First-principles data

When ZrMoIr2Si2 in Pmc21 is calculated with DFT-PBEsol, the near-Fermi-level density of states (DOS, window half-width ≈ 0.4 eV) is 0.497 states/eV per atom. When AlMg10As in Amm2, #38 (+2.4% uniaxial strain along [010]) is calculated with MS2, the near-Fermi-level density of states (DOS, window half-width ≈ 0.4 eV) is 0.371 states/eV per atom. When WHfO4 in Pc, #7 (+0.8% biaxial strain in the (010) plane) is calculated with DFT-PBE, the near-Fermi-level density of states (DOS, window half-width ≈ 0.4 eV) is 0.375 states/eV per atom, the E_strained − E_unstrained is 1.466 meV per atom and the avg. in-plane stress (+ = tension) is 2.838 GPa. We ran DFT-PBEsol on FePO4 in Cmcm (remark: doubtful: the average over energy may be far from the value at the Fermi level itself, and can even change the other way) and found that its near-Fermi-level density of states (DOS, window half-width ≈ 0.4 eV) is 0.186 states/eV per atom and its electron spin polarization in an energy window around E_F is -14.32 %. When Al3Zr3C5 in P6_3/mmc, #194 (+2% biaxial strain in the (0001) plane, other dimensions held) is calculated with DFT (r2SCAN), the near-Fermi-level density of states (DOS, window half-width ≈ 0.4 eV) is 0.090 states/eV per atom, the E_strained − E_unstrained is 15.95 meV per atom and the avg. in-plane stress (+ = tension) is 9.994 GPa. When Sn2GeC in Pm, #6 is calculated with DFT-PBE, the near-Fermi-level density of states (DOS, window half-width ≈ 0.4 eV) is 0.326 states/eV per atom. We ran SCAN on MoHfV2S8 in Cmmm, #65 and found that its near-Fermi-level density of states (DOS, window half-width ≈ 0.4 eV) is 0.434 states/eV per atom, its electron spin polarization in an energy window around E_F is 65.69 % and its maximum spin magnetic moment on a single atom is 1.500 μB. We ran DFT-PBE on MnFeNaO4 in Imma, #74 (remark: doubtful) and found that its near-Fermi-level density of states (DOS, window half-width ≈ 0.4 eV) is 0.359 states/eV per atom. When Sn3Si4C5Ge2 in Cm, #8 is calculated with PBE+SOC, the near-Fermi-level density of states (DOS, window half-width ≈ 0.4 eV) is 0.185 states/eV per atom. When LiInO in P4/mmm, #123 is calculated with DFT-PBEsol, the near-Fermi-level density of states (DOS, window half-width ≈ 0.4 eV) is 0.163 states/eV per atom. We ran WC on Co7Si4 in P-6m2, #187 (spins ferromagnetic) (remark: doubtful: the average over energy may be far from the value at the Fermi level itself, and can even change the other way) and found that its near-Fermi-level density of states (DOS, window half-width ≈ 0.4 eV) is 1.019 states/eV per atom. When WTi2Ta3N6 in P3, #143 (-1.2% biaxial strain in the (0001) plane) is calculated with rSCAN, the near-Fermi-level density of states (DOS, window half-width ≈ 0.4 eV) is 0.140 states/eV per atom.